Calculated properties

Calculations on Mn₃Si₃O₁₀ (#15) with HSE06 yield a calculated lowest direct bandgap of 3.10 eV.
Calculations on C4HN5 (P21/c) with r2SCAN+rVV10 yield a pressure coefficient of the band gap dE_g/dP of -125 meV/GPa, a calculated volume deformation potential of the band gap a_V of 1.80 eV, a calculated change in the smallest direct energy gap per unit volumetric strain of 1.80 eV and a bulk modulus −V(∂P/∂V) of 14.3 GPa.
Calculations on Ru-99 Moessbauer spectrometry of PdRu₃Y₄ (#123) with r2SCAN yield an average isomer shift relative to Ru metal of -0.17 mm/s.
With r2SCAN, we obtain for Ir₃RuLa₂As₄ (#115) a lanthanum 5d occupation number per atom of 2.2, a normalized first moment of the occupied La 5d projected density of states about E_F of -2.99 eV, a lanthanum 4f occupation number per atom of 0.2, a normalized first moment of the occupied La 4f projected density of states about E_F of -2.03 eV, a ruthenium 4d occupation number per atom of 7.3 and a normalized first moment of the occupied Ru 4d projected density of states about E_F of -2.43 eV.